| formula | space group | system | theory | remark | nearest-neighbor P-Hf distance (charge state -3) [Å] |
|---|---|---|---|---|---|
| monoclinic HfZrO$_4$ | P2$_1$ | P interstitial, an ordered alloy | HSE06 | the guest may have taken a host atom's site | 2.38 |